Simulation summary

28.1Al2O3–28.1Nb2O5–43.8TiO2 glass (mol%) by r2SCAN with HSE06's shift (remark: a learned potential made the glass) => calculated Tauc-plot optical bandgap 4.16 eV, refractive index (633 nm) 2.105
Si0.78Ca0.22O0.645N0.757 glass by r2SCAN with HSE06's shift (remark: a learned potential made the glass) => calculated Tauc-plot optical bandgap 5.05 eV, refractive index (633 nm) 1.824
33.3Lu2O3–41.3ZrO2–25.3HfO2 glass (mol%) by r²SCAN (remark: a learned potential made the glass) => static relative permittivity 18.6
59.8SiO2–12.8B2O3–9.1Al2O3–18.3ZnO glass (mol%) by r2SCAN+rVV10 (remark: a learned potential made the glass) => mass density (ρ) 2.589 g/cm3, Young's modulus 58.0 GPa, avg. CN of cations 3.83, average distance between bonded atoms 1.665 Å, formation energy per atom -2.73 eV/atom